First-principles data

Co2Si3 in P-3m1 / r2SCAN (remark: metallic, and in good metals electrons carry most of the heat) / electronic contribution to the thermal conductivity at 300 K (Wiedemann–Franz law) 29 W m⁻¹ K⁻¹ / B/G ratio 1.97 / vl 7.79 km/s / shear wave velocity 4.28 km/s / average elastic wave velocity vm 4.77 km/s / Debye temperature 629 K / κ_min 1.8 W m⁻¹ K⁻¹
ScPd2Cu in P4/mmm / r2SCAN (remark: metallic, and in good metals electrons carry most of the heat) / electronic contribution to the thermal conductivity at 300 K (Wiedemann–Franz law) 43 W m⁻¹ K⁻¹ / B/G ratio 2.65 / vl 5.04 km/s / shear wave velocity 2.52 km/s / average elastic wave velocity vm 2.83 km/s / Debye temperature 342 K / κ_min 0.93 W m⁻¹ K⁻¹